DFT-r2SCAN predicts that In3GaTe2Se2 (space group P3m1) (remark: doubtful: it includes the strain energy of another functional's geometry) has a formation energy from the elements of -0.54 eV atom⁻¹.
PBE+D3(BJ) predicts that HfZrS3Te (space group P3m1) has a formation energy from the elements of -1.47 eV atom⁻¹.
PET-OMat-S (machine-learned potential) gives a 2D sheet of NbScPS2 (space group R3m) (1 layer) (remark: doubtful: it includes the strain energy of another functional's geometry) a formation energy from the elements of -1.17 eV atom⁻¹.
MACE-MPA-0 (machine-learned potential) gives D022-Ga3Ti a formation energy from the elements of -0.37 eV atom⁻¹.
DFT-PBEsol predicts that ordered Ge2.5Si0.5C (space group P3m1) has a formation energy from the elements of 0.52 eV atom⁻¹.
PET-OMat-S+D3(BJ) (machine-learned potential) predicts that chalcopyrite copper indium selenide has a formation energy from the elements of -0.38 eV atom⁻¹. In experiments on CuInSe2 (I-42d), the formation enthalpy is -200 kJ/mol.
r²SCAN+D3(BJ)-ATM gives Ga2InAs3 (space group Imm2) a formation energy from the elements of -0.41 eV atom⁻¹.
DFT-r2SCAN gives Pd3Ni2MnGe3 (space group Amm2) (remark: doubtful: it includes the strain energy of another functional's geometry) a formation energy from the elements of -0.33 eV atom⁻¹.
MACE-MPA-0 (machine-learned potential) gives HfZrNbN3 (space group P21/m) a formation energy from the elements of -1.54 eV atom⁻¹.
DFT-PBEsol predicts that ordered InP0.5As0.5 (space group R-3m) has a formation energy from the elements of -0.05 eV atom⁻¹.
DFT-PBEsol gives Sn4InSb3Se10 (space group Pm) a formation energy from the elements of -0.33 eV atom⁻¹.
rev-vdW-DF2 gives ReMoWS6 (space group Cm) a formation energy from the elements of -0.80 eV atom⁻¹.
DFT-PBE gives zirconium disilicide (space group Cmcm) a formation energy from the elements of -0.66 eV atom⁻¹. Experiment gives it a formation enthalpy of -159 kJ/mol (C49, 298 K).
MACE-MPA-0+D3(BJ) (machine-learned potential) predicts that ordered AlP0.5As0.5 (space group Cm) has a formation energy from the elements of -0.50 eV atom⁻¹.
DFT-PBEsol gives Al2In2AuCo (space group R-3m) (remark: doubtful: it includes the strain energy of another functional's geometry) a formation energy from the elements of -0.20 eV atom⁻¹.
DFT-PBE predicts that HfO2 (space group P42/nmc) has a formation energy from the elements of -3.41 eV atom⁻¹. In the lab, HfO2 (monoclinic, P21/c) shows a formation enthalpy of -1117.6 kJ/mol, or -3.861 eV/atom (298 K, combustion calorimetry).
DFT (LDA) gives NbTaLi2O6 (space group R3) (remark: doubtful: it includes the strain energy of another functional's geometry) a formation energy from the elements of -2.94 eV atom⁻¹.
r²SCAN+D3(BJ) predicts that Cs4NaLiGa2Cl12 (space group R3m) (remark: doubtful: it includes the strain energy of another functional's geometry) has a formation energy from the elements of -1.97 eV atom⁻¹.
DFT (LDA) gives ordered Ga0.6Al0.4Sb (space group R3m) (remark: doubtful: it includes the strain energy of another functional's geometry) a formation energy from the elements of -0.14 eV atom⁻¹.
DFT (LDA) predicts that Sc2AsPO8 (space group I-4m2) has a formation energy from the elements of -2.87 eV atom⁻¹.
SevenNet-0+D3(BJ) (machine-learned potential) gives ZrSnS4 (space group P2/m) a formation energy from the elements of -1.08 eV atom⁻¹.
r²SCAN+D3(BJ) gives BiSb3Se3Te3 (space group Pm) (remark: doubtful: it includes the strain energy of another functional's geometry) a formation energy from the elements of -0.21 eV atom⁻¹.
revTPSS gives nitrate of potash (space group R3m) (remark: doubtful: it includes the strain energy of another functional's geometry) a formation energy from the elements of -0.93 eV atom⁻¹. In experiments on KNO3 (Pnma), the formation enthalpy is -493 kJ/mol (298 K).
DFT-PBEsol gives ordered SiSe0.5S1.5 (space group C2) a formation energy from the elements of -0.59 eV atom⁻¹.
PET-MAD-S 1.6+D3(BJ) (machine-learned potential) gives 2H-aluminum monophosphide a formation energy from the elements of -0.71 eV atom⁻¹. Measurements on AlP (cubic, F-43m) find a formation enthalpy of -164.4 kJ/mol (298 K).
DFT-r2SCAN predicts that Ti2VMoN2 (space group Imm2) has a formation energy from the elements of -1.06 eV atom⁻¹.
DFT-PBE predicts that Al2ScYO6 (space group R32) has a formation energy from the elements of -3.23 eV atom⁻¹.
DFT-PBE predicts that ScLaBe2O5 (space group Cc) (remark: doubtful: it includes the strain energy of another functional's geometry) has a formation energy from the elements of -3.15 eV atom⁻¹.
SevenNet-l3i5 (machine-learned potential) gives Sc4O3Se3 (space group R32) a formation energy from the elements of -2.34 eV atom⁻¹.
DFT-PBE predicts that CdZnMg10O12 (space group P-1) has a formation energy from the elements of -2.44 eV atom⁻¹.
DFT (LDA) predicts that a sheet of MoReS4 (space group Cm) (1 layer) has a formation energy from the elements of -0.78 eV atom⁻¹.
RPBE gives ordered Ge0.75Sn0.125Si0.125 (space group Pm) a formation energy from the elements of 0.06 eV atom⁻¹.